crystal, method, remark, static dielectric constant
glassy Sn0.72Al0.28O1.86, r²SCAN, a learned potential made the glass, 13.1
glassy Ge39Se31Si30, r²SCAN, a learned potential made the glass, 17.2
glassy Zr0.65Hf0.27Ge0.08O2, r²SCAN, a learned potential made the glass, 21.7
glassy Hf0.29In0.26Sn0.24Ga0.21O1.765, r²SCAN, a learned potential made the glass, 15.8
glassy Si0.54Ca0.2Al0.16B0.1OxNy (N/(N+O) = 0.28), r²SCAN, a learned potential made the glass, 7.12
amorphous Hf63Mg22Si15 oxide, r²SCAN, a learned potential made the glass, 14.7
glassy In0.74W0.2Sn0.06O1.83, r²SCAN, a learned potential made the glass, 18.0
glassy Ta0.67Ga0.19Ba0.14O2.1, r²SCAN, a learned potential made the glass, 16.7
"glassy Si–H (55 at.% Si and 45 at.% H, mass density 1.691 g cm⁻³)", r²SCAN, a learned potential made the glass, 7.88
glassy Al0.71Zr0.22Ti0.07O1.645, r²SCAN, a learned potential made the glass, 12.6
glassy Sn0.38In0.3Zn0.25W0.07O1.67, r²SCAN, a learned potential made the glass, 15.2
amorphous Hf72Si23Nb5 oxide, r²SCAN, a learned potential made the glass, 13.8
glassy Al0.48Hf0.34Zr0.18O1.76, r²SCAN, a learned potential made the glass, 14.3
amorphous Ta60Hf22Ti18 oxide, r²SCAN, a learned potential made the glass, 19.2
amorphous Si55H33N7B5 at 2.171 g/cm³, r²SCAN, a learned potential made the glass, 11.5
glassy La0.88Si0.12OxNy (N/(N+O) = 0.18), r²SCAN, a learned potential made the glass, 27.0
amorphous Al39La33Hf21Si7 oxynitride with 28% N, r²SCAN, a learned potential made the glass, 16.9
amorphous Ta63Hf19La18 oxide, r²SCAN, a learned potential made the glass, 18.4
glassy Zr0.61La0.24Si0.15O1.88, r²SCAN, a learned potential made the glass, 19.3
glassy Zn0.52Ga0.22In0.2Sn0.06O1.27, r²SCAN, a learned potential made the glass, 13.3
glassy Ge18Si12Te70, r²SCAN, a learned potential made the glass, 21.9
glassy Zr0.35Hf0.34Y0.31O1.845, r²SCAN, a learned potential made the glass, 20.8
amorphous Si67Al33 oxynitride with 42% N, r²SCAN, a learned potential made the glass, 7.33
glassy In0.74Si0.15Sn0.11O1.63, r²SCAN, a learned potential made the glass, 14.6
glassy Al0.66Hf0.34O1.67, r²SCAN, a learned potential made the glass, 12.8
amorphous Al70Zr30 oxide, r²SCAN, a learned potential made the glass, 12.6
amorphous Si57Al43 oxynitride with 52% N, r²SCAN, a learned potential made the glass, 8.39
amorphous Sb34S43Se23, r²SCAN, a learned potential made the glass, 16.8
glassy Sn0.65Al0.19Si0.16O1.905, r²SCAN, a learned potential made the glass, 11.7
amorphous Al89Zr11 oxynitride with 20% N, r²SCAN, a learned potential made the glass, 10.5
glassy In0.72Sn0.16Al0.12O1.58, r²SCAN, a learned potential made the glass, 18.1
glassy Ta0.39Mg0.29Ti0.26Hf0.06O1.905, r²SCAN, a learned potential made the glass, 19.2